{"compound": "ZrFeAs", "space_group": "P-62m", "method": "r²SCAN", "calculated band gap [eV]": 0.0}
{"compound": "tetragonal Cu2MgSn2Zr", "space_group": "P-4m2", "method": "r²SCAN", "calculated band gap [eV]": 0.0}